crystal & symmetry & case & functional & remark & result \\
\hline
CHOH* on Ru(0001) bearing 3.1 pre-adsorbed N,N′-dimethylacetamidinate (Me-amd) ligands per nm² & - & 1.59 nm² cell, Me-amd: N,N'-dimethylacetamidinate & r2SCAN+rVV10//rev-vdW-DF2 & the same calculation in rev-vdW-DF2 missed its lab check on clean surfaces; an adsorbed state may be short-lived & ΔE$_{f}$ (vs. CH$_{4}$(g), H$_{2}$O(g), H$_{2}$(g)) 1.45 eV \\
monoclinic ZrO2 & P21/c & F on O's site next to Ti on Zr's site, charge +1, on the O site with 3 Zr at 2.05 to 2.16 Å, atom: F with 1 Ti at 2.14 Å, 2 Zr at 2.21 to 2.30 Å and 5 O at 2.48 to 2.75 Å, part of the defect & r2SCAN & - & net Bader charge on F in the ground state -0.79 e \\
V_O near the Al$_{2}$O$_{3}$/In$_{0.5}$Ga$_{0.5}$As(110) interface & - & 2.3 Å into the amorphous Al2O3 from interface 1, the upper (110) face of In0.5Ga0.5As against Al2O3, total charge +1, reaction: H in the O vacancy → the vacancy + H on a nearby anion & HISS + transition-state theory with a kT/h prefactor & one path at one site in one model; not checked against measurements & decadic logarithm of the forward rate constant in 1/s, corrected for zero-point energy, at 125 °C -15.7; decadic logarithm of the forward rate constant in 1/s, corrected for zero-point energy, at 400 °C -3.8; log10 of the backward rate constant in s⁻¹, including ZPE correction, at 125 °C -0.2; log10 of the backward rate constant in s⁻¹, including ZPE correction, at 400 °C 5.4 \\
adsorbate-free β-Ga$_{2}$O$_{3}$(010) & - & C atom (in C6H18HfN3; bonded to 3 H and N; 2.0 Å above the adsorbate-free surface's top heavy atom; one of 5 alike) of the adsorbed product of the step Hf(NMe2)4 → Hf(NMe2)3* + NMe2*, coverage = 0.73/nm2 & r2SCAN+rVV10 & the surface is metastable, as it has a lower form; the product may have lower forms & minimum C–H bond length 1.09 Å; max. C-H bond distance 1.10 Å; internuclear distance of the carbon-nitrogen bond 1.48 Å \\
amorphous Ga-Zn oxide (Ga:Zn = 2:1) & - & Zn atom (bonded to 4 O; 2.41 Å from the defect) at an O vacancy holding two H (charge 0; as two H on metals; the missing O was bonded to 2 Ga and 2 Zn; nearest metals Zn at 1.7 Å, Ga at 2.0 Å, Ga at 2.2 Å, Zn at 2.4 Å and Zn at 3.5 Å) & r2SCAN & such values missed their lab check; a learned potential made the glass; the sign means little, as η is near 1 & nuclear quadrupole coupling constant C_Q of ⁶⁷Zn -22.8 MHz; asymmetry η$_{Q}$ of the quadrupole coupling tensor 0.93 \\
a Ge dangling bond (backed by two O and one Ge) near the interface of GeO2 on Ge(001) (model 2) & - & 1.1 Å into the amorphous GeO2 from interface 1, total charge 0, reaction: Ge-H + HF → Ge-F + H2 & HSE06 & one path at one site in one model; not checked against measurements & E$_{a}$ (forward) 1.70 eV; E$_{a}$,rev 1.29 eV; ΔE = E$_{final}$ − E$_{initial}$ 0.41 eV \\
isolated Co adatom on a pseudomorphic Cu monolayer on Pt(111) & - & - & transition-state theory on PBEsol with r2SCAN+rVV10's prefactor & not checked against measurements; it's partly embedded in the top layer; the added element's arrangement is assumed & hop frequency per pathway in the easiest direction at 25 °C 6e+08 s⁻¹; hop frequency per pathway in the easiest direction at 100 °C 3.6e+09 s⁻¹; hop frequency per pathway in the easiest direction at 250 °C 2.8e+10 s⁻¹; hop frequency per pathway in the easiest direction at 400 °C 8.6e+10 s⁻¹ \\
GaN(0001) with 0.75 ML OH and 0.25 ML H$_{2}$O together capping every top Ga atom & - & surface O atom (bonded to H and Ga; accepting 2 H bonds from O, donating an H bond to F; 0.1 Å below the adsorbate-free surface's top heavy atom) beside reacted MoF6 (turned into F6MoO (with O from the slab, on Ga)), coverage = 0.95/nm2 & r2SCAN+rVV10 & the slab has an unscreened polarization field; the surface is metastable, as it has a lower form; other products may be lower & internuclear distance of the oxygen-hydrogen bond 0.97 Å; internuclear distance of the oxygen-gallium bond 1.84 Å; min. accepted H-bond length (H···A, donor O) 1.67 Å; r(H···F) as hydrogen-bond donor 1.74 Å \\
H$_{2}$O$_{2}$/F⁻-mediated oxidation of the Ge-Ge bond of GeH(OH)$_{2}$-GeH$_{3}$ (cluster model for Ge) in water & - & microsolvated by 3 additional waters, 1 M etchant with its components preassociated, oxidation via a stepwise route & r2SCAN-D4/SMD//B3LYP-D4 & this method missed its lab check; ωB97M-V's barriers for Ge and SiGe are far above those from measured etch rates & ΔG‡(25 °C, largest rise from reactants or any earlier minimum) 75.4 kJ mol⁻¹; log₁₀(k$_{TST}$/s⁻¹) per bond (25 °C, [preassociated etchant] = 1 M) -0.4 \\
a single Ag adatom on Co(0001) under 3% of biaxial tension & - & - & RPBE & the same calculation in r2SCAN+rVV10 missed its lab check on metal adatoms & ΔE$_{ads}$ from the free atom (negative = exothermic) -1.968 eV \\
Mo(CH2CHCH2)Cp(CO)2 adsorbed on Mo(321) precovered with 10.8 NH per nm² & - & lateral cell area: 1.67 nm² & rev-vdW-DF2 & this method missed its lab check on clean surfaces; an adsorbed state may be short-lived; it may split as it lands; an adsorbate's ring lies on the surface, and has nearly left its metal; it binds differently on the clean surface & change in adsorbate binding energy from the clean surface (positive = weakened, negative = strengthened) 5.01 eV \\
cubic Al (aluminum) & Fm$\bar{3}$m & Mo_Al-H_i pair, cell with 108 lattice sites, defect–defect distance 1.77 Å, 3 bridging host atoms, H 3-fold coordinated to Al & PBEsol on rescaled r2SCAN geometries & not checked against measurements & binding energy E$_{b}$ (positive values indicate an attractive interaction) 0.094 eV \\
clean m-HfO$_{2}$(001) & - & surface O atom (bonded to 2 Hf, and to C of the adsorbate; level with the adsorbate-free surface's top heavy atom) beside intact adsorbed hexafluorobutadiene, coverage = 0.95/nm2 & r2SCAN on r2SCAN+rVV10 geometries & the surface is metastable, as it has a lower form; at best metastable, as a reacted form is lower; a bond of the surface opens & net Bader charge of the oxygen atom in the ground state -1.30 e; Bader atomic charge q(O) in the core-hole final state, hole charge counted -0.76 e \\
water attack on the SiN_x model cluster Si(NH$_{2}$)$_{3}$-NH$_{2}$ in the aqueous phase with rupture of the Si–N bond & - & 4 additional explicit water molecules, pure water, associative pathway, not the lowest one found & PBE0-D3(BJ)/SMD//B3LYP-D4 & this method missed its lab check; ωB97M-V's Si-N barriers are far below those from measured etch rates & ΔG‡(25 °C, largest rise from reactants or any earlier minimum) 70.8 kJ mol⁻¹ \\
reaction Ni(iPr-dad)2* → Ni(CH3CH(CH3)NCHCHNC(CH3)CH3)(iPr-dad)* + H* on Ni/Si-terminated NiSi(111) precovered with 2.6 H per nm² & - & 1.54 nm² cell, iPr-dad: 1,4-diisopropyl-1,4-diazabutadiene & optB88-vdW//rev-vdW-DF2 & the same calculation in rev-vdW-DF2 missed its lab check on clean surfaces' barriers; any barrier to entering the layer is left out & transition-state energy relative to the gas-phase reactant -1.09 eV \\
amorphous In-Ga-O with In:Ga = 1:5 & - & Ga atom (bonded to 4 O; 2.68 Å from the defect) at interstitial H (charge -1; as H on metal; nearest metals Ga at 1.5 Å, Ga at 2.7 Å, Ga at 2.9 Å, In at 3.2 Å and Ga at 3.3 Å) & r2SCAN & such values missed their lab check; a learned potential made the glass; usually not the lowest form at this charge; includes a lasting rearrangement of the glass & C_Q(⁷¹Ga) -21.5 MHz; asymmetry η$_{Q}$ of the quadrupole coupling tensor 0.45 \\
CH$_{3}$OH adsorbed on Rh(211) with a precoverage of 2.8 CH$_{2}$CHCH$_{2}$ nm⁻² & - & lateral cell area: 1.07 nm² & rev-vdW-DF2 & - & nearest-neighbour O_ads–Rh_surf distance 2.33 Å; max. C-H bond length (adsorbate) 1.11 Å; carbon–oxygen bond length in the adsorbate 1.44 Å; oxygen–hydrogen bond length in the adsorbate 0.99 Å \\
clean (100) surface of germanium with p(2×2) ordering of buckled dimers & - & surface Ge atom (bonded to 3 Ge, and to As of the adsorbate; 0.7 Å below the adsorbate-free surface's top heavy atom) beside intact adsorbed AsH3, coverage = 0.78/nm2 & PBEsol ΔSCF on r2SCAN+rVV10 geometries & its lab check passed, but had no case like this; a 3p hole stands in for the 3d one; at best metastable, as a reacted form is lower & Ge 3d5/2 core ionization energy (relative to the vacuum level of the surface with no adsorbate, calibrated using one experimental peak) 34.15 eV; ΔBE(Ge 3d5/2) vs. the substrate peak 0.32 eV \\
O-deficient, Al-doped monoclinic ZrO$_{2}$ (P21/c), 12.5% of cation sites holding Al and 3.12% of O sites empty for charge neutrality & - & coherent with the (001) plane of the polar phase at +2% biaxial strain, in its own most stable orientation, one SQS supercell (Zr$_{28}$Al$_{4}$O$_{62}$) & r2SCAN+rVV10 & not checked against measurements & minimum pseudocubic lattice parameter 5.081 Å; intermediate-length cell edge in the pseudocubic setting 5.115 Å; longest pseudocubic lattice constant 5.382 Å \\
the reaction CH3NH* → CH2NH* + H* on Al-terminated Ni2Al3(10-11) & - & - & harmonic transition-state theory on r2SCAN+rVV10//rev-vdW-DF2 & the same calculation in rev-vdW-DF2 missed its lab check on barriers; the barrier may be too low, as DFT didn't follow the whole path & log₁₀ of the forward rate constant k$_{f}$ (s⁻¹) at 200 °C -0.8; log₁₀ of the forward rate constant k$_{f}$ (s⁻¹) at 300 °C 1.6; log₁₀ of the forward rate constant k$_{f}$ (s⁻¹) at 400 °C 3.3; common logarithm of the rate constant of the back reaction in s⁻¹ per site, at 300 °C and unit coverages 1.3 \\
cubic ordered In$_{0.25}$Al$_{0.75}$As & P$\bar{4}$3m & N interstitial, ordered alloy & HSE06 & - & d$_{min}$(N–Al), q = +1 1.78 Å; d$_{min}$(N–As), q = 0 1.83 Å; d$_{min}$(N–Al), q = -1 1.79 Å; d$_{min}$(N–Al), q = -3 1.86 Å \\
cubic CoAl (cobalt aluminide) & Pm$\bar{3}$m & sheared along [11$\bar{1}$] on (123), cell otherwise free to relax & r2SCAN & run without spin, though a magnetic state lies lower at the highest stress & separation of the neighboring cobalt atoms pulled apart most when sheared to 0% strain 2.820 Å; separation of the neighboring cobalt atoms pulled apart most when sheared to 1.4% strain 2.834 Å; separation of the neighboring cobalt atoms pulled apart most when sheared to 3.5% strain 2.858 Å; separation of the neighboring cobalt atoms pulled apart most when sheared to 7% strain 2.906 Å; separation of the neighboring cobalt atoms pulled apart most when sheared to 10.5% strain 2.961 Å; separation of the neighboring cobalt atoms pulled apart most when sheared to 14% strain 3.020 Å \\
4H-SiC & P63mc & Nb on Si's site, 4H polytype, quasi-cubic (k) Si site, charge -1, 2 unpaired electrons & HSE06 (partly with r2SCAN force constants) + T-matrix & not checked against measurements; the defect's scattering is probably a little low; a charged defect's resonance can depend on the cell's size; leaves out scattering by the defect's spin or reorientation; rough, as its electronic state depends on the k-points & lowest resonant phonon-scattering frequency, sharp or broad, from the scattering phase shifts 3.8 THz \\
InGaZnO$_{4}$ (amorphous, surface OH: 6.9 nm⁻²) & - & band of the O-H stretch of OH bonded to two Zn (one mode per cell) at the reacting site before the step O-H* + O-ZnEt* → (O)2Zn* + C2H6 (earlier: ZnEt2 binds at O-H and loses Et as C2H6), A$_{cell}$ = 1.2 nm² & PBEsol & such values missed their lab check in r2SCAN+rVV10; one small patch, and a learned potential made the glass & harm. freq. 3646 cm⁻¹ \\
aqueous species Ir(C$_{5}$H$_{7}$O$_{2}$)(H$_{2}$O)$_{4}$²⁺ & - & octahedral, singlet, ligand bound by 2 carbonyl O; ligand, in any protonation state: acetylacetonate & B3LYP-D4/C-PCM with 12 explicit outer waters & - & mean Ir–O=C bond length 2.007 Å; d$_{avg}$(Ir–OH₂) 2.079 Å; number of hydrogen bonds donated to outer-sphere water molecules 8; number of hydrogen bonds accepted from outer-sphere water molecules 3 \\
slab model of the tetragonal Hf$_{0.5}$Zr$_{0.5}$O$_{2}$ (100) surface (P42/nmc, free-standing, 8 cation layers) & - & indexed with a = 3.6 Å, b = 3.6 Å, c = 5.2 Å, Hf and Zr on alternating planes, each surface with 1 NH in place of O per 37 Å² & r2SCAN+rVV10 & not checked against measurements; it may have no barrier to the lower form; only metastable & mean interplanar spacing of cation planes 1 and 2 over both film surfaces, indexed from each surface inwards 1.506 Å; mean interplanar spacing of cation planes 2 and 3 over both film surfaces, indexed from each surface inwards 1.885 Å; mean interplanar spacing of cation planes 3 and 4 over both film surfaces, indexed from each surface inwards 1.813 Å; mean interplanar spacing of cation planes 4 and 5 over both film surfaces, indexed from each surface inwards 1.760 Å \\
polar orthorhombic (Pca21) Hf0.25Zr0.75O2 with Al on 6.25% of the cation sites and compensating vacancies on 1.56% of the O sites & - & stress-free, one quasi-random Zr23Hf7Al2O63 cell & HSE06 & not checked against measurements & average high-frequency dielectric constant ε$_{∞}$ 4.52 \\
Bi monomer at an A step (square microfacet) on Ti(0001) & - & - & RPBE & the same calculation in r2SCAN+rVV10 missed its lab check on barriers & hop barrier on the terrace at the top of the step 0.029 eV; migration barrier along the step bottom, by hopping 0.183 eV; step-down diffusion barrier via the hopping mechanism, relative to the upper-edge site 0.874 eV; Ehrlich–Schwoebel barrier for hopping (step-descent saddle energy minus terrace saddle energy) 0.781 eV; downhill exchange barrier at the step, from the upper edge 0.341 eV; Ehrlich–Schwöbel barrier via atomic exchange (saddle-point energy at the step minus that on the terrace) 0.248 eV \\
β-ZrF$_{4}$(100) with one extra ZrF$_{4}$ unit & - & ligand transfer F* + BCl3 → Cl* + BFCl2, which hands Cl to the added Zr atom (originally bonded to 6 F), A = 1.54 nm² per surface cell & rev-vdW-DF2//r2SCAN+rVV10 & not checked against measurements & adsorption energy E$_{ads}$ prior to reaction, with negative values for exothermic adsorption -0.45 eV; reaction energy from the separated reactants to the separated products -0.26 eV; reaction energy from the separated reactants to the adsorbed products, before desorption -0.43 eV; product desorption energy 0.17 eV \\
HfSiO$_{4}$ with an amorphous structure & - & reaction Si-O + HCl → Si-Cl + H-O of one molecule with one Si-O bond, at a representative 1.65 Å Si–O bond, with the attacked Si coordinated by 4 O, and the leaving O by 1 Si and 2 Hf at 125° and 137° to that bond & transition-state theory on r2SCAN+rVV10 & not checked against measurements; a learned potential made the glass; the highest of 2 saddles; rough, as the saddle's unstable mode wasn't resolved; leaves out any barrier to the bond's final parting; no tunnelling or back reaction & log10(A/s⁻¹) at 25 °C (ZPE term included in A) 11.5; log10(A/s⁻¹) at 400 °C (ZPE term included in A) 12.1; log10(A/s⁻¹) at 900 °C (ZPE term included in A) 12.3 \\
the aqueous cleavage of the Ge-N bond of GeF3-NH2 (a cluster model of the oxidised surface of a nitride of Ge) by H2O2 (keeping its O-O bond) & - & 3 further explicit waters, etchant at 1 mol/L, associative path & ωB97M-V/SMD//B3LYP-D4 & this method missed its lab check & ΔG‡(25 °C, largest rise from reactants or any earlier minimum) 85.3 kJ mol⁻¹; per-bond log10 TST rate (rate in s⁻¹) for 1 M etchant at T = 25 °C -2.1 \\
the transition state of the gas-phase silylation Cu(acac)2 + SiH2Cl2 → Cu(SiHCl2)(acac) + Hacac & - & doublet path; Hacac: acetylacetone (enol), acac: acetylacetonate & ωB97X-D3(BJ) & - & imaginary frequency magnitude 1368 cm⁻¹; internuclear distance R(Cu–H) of the additional bond between the two reactant fragments 1.80 Å; Mayer bond index of the additional Cu–H bond joining the two reactants 0.21; Hirshfeld fragment charge (first reactant) 0.13 e; net unpaired spin population on the atoms from the first reactant 0.84 \\